When Ca4GaTaO8 (Cmmm) is calculated with MACE-MPA-0 (machine-learned potential), the lowest optical phonon at the zone centre (negative if imaginary) is -165.2 cm⁻¹.

When BSiPN4 (R3) is calculated with HSE06, the lattice constant a is 4.567 Å, the lattice constant c is 13.53 Å, the density is 2.567 g/cm³ and the mean distance to the nearest neighbour is 1.491 Å.

We ran PBEsol+D3 on S (sulfur) (P-1, no. 2) (at 1 GPa) and found that its hole mass (harmonic mean over directions) is 2.332 m_e.

We ran r2SCAN on Al₃Cr₄ (I4/mmm, no. 139) (remark: doubtful) and found that its net magnetic moment is 0.15 μB/atom.

When Mn₂Ag₂NiO₆ (R3, no. 146) is calculated with AM05, the net magnetic moment is 0.18 μB/atom.

When Mg2HgSe2Te (Cm) is calculated with r2SCAN, the bulk modulus is 45 GPa.

We ran LDA on ZnMnS₂ (P3m1, no. 156) (collinear AFM, moments changing sign from one (10-11) plane to the next) (remark: doubtful: it includes the strain energy of another functional's geometry) and found that its energy relative to the ferromagnetic start is -293.4 meV per Mn atom.

When BiAgRb₂F₆ (Fm-3m, no. 225) (with the lattice vectors of Rb₂AgYF₆) is calculated with r2SCAN, the onset of strong absorption (10 per μm) is 3.511 eV, the reflectance at 589 nm is 7.348 %, the refractive index at 589 nm is 1.744, the extinction coefficient at 589 nm is 0.000, the refractive index at 193 nm is 1.562 and the extinction coefficient at 193 nm is 0.136.

When Ir₄Ni₃ (I4/mmm, no. 139) is calculated with MACE-MPA-0 (machine-learned potential), the volume is 13.2 Å³/atom.

We ran HSE06 on Be₂BO₃H (R-3c, no. 167) and found that its calculated smallest direct gap is 7.759 eV and its hole mass (harmonic mean over directions) is 1.435 m_e.

When RuAlTa (Pmma, no. 51) is calculated with SCAN+rVV10, the calculated band gap is 0.00 eV.

We ran MACE-MPA-0+D3(BJ) (machine-learned potential) on Ge2HfSiO8 (Pmmm) and found that its bulk modulus is 225 GPa.

When MoAlN₂ (P-3m1, no. 164) is calculated with PBEsol, the formation energy is -0.87 eV/atom.

We ran r2SCAN on Mn2FePtPd2 (P4mm) (+1.5% uniaxial strain along [110]) (remark: not the ground state) and found that its net magnetic moment is 2.12 μB/atom.

We ran PBEsol on Al₂SSe₂ (I4₁md, no. 109) (ε_[110] = -3.6%, uniaxial) and found that its mean electron effective mass is 0.38 m_e.

When VCr7 (I4/mmm) (at 2 GPa) is calculated with r2SCAN, the change in volume is -0.737 %.

When Ag₂PtSc (P4/mmm, no. 123) is calculated with HSE06, the calculated band gap is 0.00 eV.

We ran r2SCAN on AuSnSb (F-43m) (remark: doubtful) and found that its density of states within about 0.2 eV of the Fermi level is 0.329 states/eV per atom.

When C₂₂H₂₄Se₄ (P-1, no. 2) (with the lattice vectors of C₂₂H₂₄S₄) is calculated with HSE06+D3(BJ), the calculated band gap is 2.14 eV.

We ran r2SCAN on Ti2Mg3Al3 (Pmmm) and found that its volume is 17.5 Å³/atom.

When CrPdO₄ (Cmmm, no. 65) (uud state) is calculated with AM05, the net magnetic moment is 0.08 μB/atom.

When ZnK₂Se₂ (Ibam, no. 72) (with the lattice vectors of K₂MnSe₂) is calculated with PBEsol, the shear modulus (Hill average) is 10.46 GPa, the Young's modulus (Hill average) is 26.75 GPa, the Poisson's ratio (Hill average) is 0.278, the longitudinal speed of sound in a polycrystal is 3.168 km/s and the transverse speed of sound in a polycrystal is 1.756 km/s.

We ran MACE-MPA-0 (machine-learned potential) on Ru₄VTi₃ (P4/mmm, no. 123) and found that its formation energy is -0.63 eV/atom.

We ran r²SCAN0 on LiCuBi2Se4 (P2/m) and found that its calculated band gap is 1.50 eV.